DFT results

crystal  symmetry  system  method  remark  result
Zr(NMe2)4 adsorbed on Ir(111), with a quarter layer of O in fcc hollows (2×2)  -  coverage 0.98 per nm², intact  r2SCAN+rVV10  -  shortest interfacial Zr-Ir bond, adsorbate Zr to substrate Ir 2.79 Å; shortest interfacial Zr-O bond, adsorbate Zr to substrate O 2.26 Å; shortest interfacial N-Ir bond, adsorbate N to substrate Ir 2.16 Å; largest change in d(Zr–N) from the free to the adsorbed molecule 0.370 Å; largest change in d(C–N) from the free to the adsorbed molecule 0.035 Å; largest change in d(C–H) from the free to the adsorbed molecule -0.016 Å
the reaction SiHF* → SiH* + F* on Co/Si-terminated CoSi(100)  -  -  optB88-vdW//rev-vdW-DF2  not checked against measurements  ΔEr (each adsorbed species calculated separately) 0.29 eV
a-SiO2 (4.1 OH/nm²)  -  reaction OH* + ethanedithiol → C2H5S2* + H2O (ethanedithiol = 1,2-ethanedithiol), 1.45 nm² cell, gas at 10 Pa  transition-state theory on ωB97M-V//r2SCAN+rVV10  not checked against measurements; one patch of a glass that a learned potential made; the slab has a lower form  Arrhenius activation energy for desorption of the gaseous product at 250 °C 0.51 eV; log10 of the first-order rate constant for desorption of the gaseous product in s⁻¹ at 250 °C 11.2
a-HfO2 on monolayer WSe2  -  model's 16 W atoms bonded to six Se in the monolayer WSe2 in a stack  PBEsol on HSE06+D3(BJ) geometries  atoms' shifts narrowly missed their lab check; one small model of the interface  mean initial-state W 4f binding-energy shift (relative to the mean line inside the monolayer WSe2) 0.00 eV; lowest initial-state W 4f binding-energy shift (relative to the mean line inside the monolayer WSe2) -0.08 eV; highest initial-state W 4f binding-energy shift (relative to the mean line inside the monolayer WSe2) 0.09 eV
a-InGaZnO4 (6.9 OH/nm²)  -  Ga atom (in CH3Ga; bonded to C, and to 3 O of the surface) of the adsorbed product of the step O-H* + O-GaMe2* → (O)2GaMe* + CH4 (earlier: GaMe3 binds at O-H and loses Me as CH4), coverage 0.86 per nm²  HSE06 ΔSCF on r2SCAN+rVV10 geometries  its lab check passed, but had no case like this; one small patch, and a learned potential made the glass; the surface is metastable, as it has a lower form; the product may have lower forms  Ga 2p3/2 relative binding energy (substrate line set to zero) 0.32 eV
Mo(111) slab with a single Cl-for-Mo substitution at 5.2 Å depth  -  -  rev-vdW-DF2  this method missed its lab check on pure metals  E_f(Cl_Mo) vs. HCl(g) − 0.5 H2(g) and solid Mo 3.86 eV
gaseous GeH3Br  -  name: bromogermane  r2SCAN-D4//ωB97X-D3(BJ)  not checked against measurements  adiabatic ionization energy 10.20 eV; EA_ad 0.54 eV; anion vertical electron detachment energy (VEDE) 2.24 eV
the gas-phase dissociation RhHF2 → RhF2 + H  -  -  r2SCAN-D4//ωB97X-D3(BJ)  not checked against measurements  BDE at 0 K 2.40 eV
a-HfO2 (6.7 OH/nm²)  -  reaction O-H* + Hf(NMe2)4 → O-Hf(NMe2)3* + HNMe2 (Hf(NMe2)4 = tetrakis(dimethylamido)hafnium) at a full inhibitor layer of bis(dimethylamino)dimethylsilane (bound by SiMe2(NMe2)2 + H* → SiC4H12N* + C2H7N; 1.7 per nm²), less one molecule per cell,, 1.19 nm² cell  r2SCAN+rVV10  one patch of a glass that a learned potential made; other bonds change too  H–N distance between the reacting atoms in the transition state 1.38 Å; Hf–O distance between the reacting atoms in the transition state 2.03 Å; O–H distance between the reacting atoms in the transition state 1.16 Å; Hf–N distance between the reacting atoms in the transition state 2.24 Å
gas-phase dissociative electron attachment e⁻ + SiH2Et2 → SiHEt2 + H⁻  -  -  r2SCAN-D4//ωB97X-D3(BJ)  not checked against measurements  thermochemical reaction threshold ΔE(0 K) 3.09 eV
the reaction Ru(C2H5)Cp(CO)2* → RuCp(CO)2* + C2H5* on Ru(10-11)  -  -  harmonic transition-state theory on RPBE//rev-vdW-DF2  further bonds break past the saddle  log10 kf(200 °C) in s⁻¹ 7.1; log10 kf(300 °C) in s⁻¹ 8.3; log10 kf(400 °C) in s⁻¹ 9.1; log10 of the reverse rate coefficient in s⁻¹ per surface site at 300 °C, for unit coverages of the reacting species -6.3; log10 of the reactive sticking probability at 300 °C -5.5
gas-phase reaction GeH3(NCO) → GeH2 + HNCO  -  -  transition-state theory on ωB97M(2)//PBE0-D3(BJ)  not checked against measurements  base-10 logarithm of the high-pressure limiting rate constant (in s⁻¹) at 200 °C -15.1; base-10 logarithm of the high-pressure limiting rate constant (in s⁻¹) at 300 °C -10.1; base-10 logarithm of the high-pressure limiting rate constant (in s⁻¹) at 400 °C -6.5
ordered Hf0.5Zr0.5O2  Pc, #7  H interstitial next to a C-for-O substitution, an ordered alloy, in its lowest form at each charge  HSE06 hybrid DFT  not checked against measurements  minimum principal component of the elastic dipole tensor, charge state +1, Fermi level at the valence band maximum (positive for expansion) 3.4 eV; second-largest principal value of the elastic dipole tensor Pij at q = +1 with the Fermi level at the valence band edge (positive sign for expansion) 8.4 eV; most positive principal value of the elastic dipole tensor for charge state +1, Fermi level pinned at the VBM (positive for an expansive defect) 15.6 eV
neutral H atom interacting with a neutral Sr atom in vacuum  -  lowest electronic state found  scalar-relativistic r2SCAN  -  HOMO energy at 1.2 Å -2.95 eV; HOMO energy at 1.3 Å -2.92 eV; HOMO energy at 1.4 Å -2.93 eV; HOMO energy at 1.5 Å -2.96 eV; HOMO energy at 1.6 Å -3.00 eV
PO adsorbed on Al-terminated θ-CuAl2(001)  -  -  r2SCAN+rVV10//rev-vdW-DF2  the same calculation in rev-vdW-DF2 missed its lab check  formation energy w.r.t. H2O(g) + PH3(g) + H2(g) -1.85 eV
W(110)-supported Pd5 cluster  -  lowest form found, unreacted with the surface  r2SCAN+rVV10  this method missed its lab check  cluster binding energy per atom vs. separated adatoms on the surface (positive = bound) 0.12 eV; E_(N−1) + E1 − EN (adsorbed clusters and isolated adatom) 0.19 eV; average binding energy per atom of the supported cluster, free-atom reference (positive = bound) 5.16 eV; E_3 + E_2 − EN (adsorbed clusters, N the total number of atoms) 0.26 eV
beta-Ga2O3  C2/m  C on O's site next to C on O's site, in its lowest form at each charge  HSE06 hybrid DFT  the supercell may bias an open shell's anisotropy; not checked against measurements  minimum principal component of the elastic dipole tensor, charge state +1, Fermi level at the valence band maximum (positive for expansion) 0.2 eV; second-largest principal value of the elastic dipole tensor Pij at q = +1 with the Fermi level at the valence band edge (positive sign for expansion) 11.5 eV; most positive principal value of the elastic dipole tensor for charge state +1, Fermi level pinned at the VBM (positive for an expansive defect) 14.9 eV
monoclinic CuF2  -  -  RPBE//rev-vdW-DF2  not checked against measurements; open d shells are described poorly without a U  Gibbs energy of formation, harmonic approximation, 200 °C, F2 pressure 1 bar, from solid Cu -1.172 eV/atom; Gibbs energy of formation, harmonic approximation, 300 °C, F2 pressure 1 bar, from solid Cu -1.121 eV/atom; Gibbs energy of formation, harmonic approximation, 400 °C, F2 pressure 1 bar, from solid Cu -1.070 eV/atom
a-TiO2 (4.1 OH/nm²)  -  reaction O-H* + HfCl4 → O-HfCl3* + HCl at a full inhibitor layer of acetylacetone (enol) (bound by Hacac + OH* → C5H7O2* + H2O; 2.0 per nm²), 1.46 nm² cell, gas at 10 Pa  transition-state theory on HSE06-D3(BJ)//r2SCAN+rVV10  not checked against measurements; one patch of a glass that a learned potential made; with estimated vibrations  Arrhenius activation energy of the surface reaction starting from the adsorbed state at 250 °C 0.73 eV; base-10 logarithm of the unimolecular rate constant from the adsorbed state in s⁻¹ at 250 °C 6.1; log10 of the rate constant of the reverse reaction in s⁻¹ at 250 °C 8.8; Arrhenius activation energy for desorption of the gaseous product at 250 °C 0.45 eV; log10 of the first-order rate constant for desorption of the gaseous product in s⁻¹ at 250 °C 11.5; decadic logarithm of the reaction probability per incident molecule at 250 °C 0.0
pristine (010) facet of Pnma NiSi (smallest lattice constant b)  -  As atom (in AsH; bonded to H, and to Si and 2 Ni of the surface) of reacted AsH3 (split into AsH (on Ni and Si) and 2 × H (on Si)), coverage 0.89 per nm²  r2SCAN on r2SCAN+rVV10 geometries  the thin slab distorts; the surface is metastable, as it has a lower form; other products may be lower  net Bader charge of the arsenic atom in the ground state -0.07 e; final-state Bader charge of As, including the core-hole charge -0.35 e; number of electrons gained by the adsorbate on core-hole formation from Bader analysis, which overestimates the charge transfer 1.09
clean Cu(100)  -  ordered monolayer of the phosphonic acid C2H7O3P (R-PO(OH)2 → RPO3H* + ½ H2, R = ethyl), 3.94 molecules per nm², 1 per cell  BEEF-vdW on rev-vdW-DF2 geometries  this kind of calculation missed its lab check; such changes were mostly too negative  overlayer-induced change in work function ΔW -1.12 eV
bare amorphous Al2O3 surface  -  (dimethylamino)trimethylsilane adsorbed, 1.11 nm² cell  rev-vdW-DF2//r2SCAN+rVV10  this method missed its lab check on desorption; one patch of a glass that a learned potential made  molecular adsorption energy (negative if bound) -1.76 eV
4H-SiC  -  Be hopping between interstitial positions, path: the lowest for long-range travel within one plane, charge +2  DFT (PBEsol)  not checked against measurements  migration barrier Em 1.89 eV; ΔVm (> 0 if the migration barrier rises under compression) 2.5 Å3; strain derivative of the migration barrier for biaxial strain in the (001) plane (tensile positive) -15 meV/%; lower limit over orientations of the slope of hopping barrier versus tensile strain, uniaxial loading along [100] -16 meV/%; upper limit over orientations of the slope of hopping barrier versus tensile strain, uniaxial loading along [100] -1 meV/%
hydroxylated monoclinic ZrO2(-111), with 4.5 bridging OH per nm²  -  band of the O-H stretch of OH bonded to two Zr (5 modes per cell) at the reacting site before the step O-H* + HfCl4 → O-HfCl3* + HCl, 1.3 nm² cell  rev-vdW-DF2  such values missed their lab check in r2SCAN+rVV10  intensity-weighted average harmonic wavenumber 3639 1/cm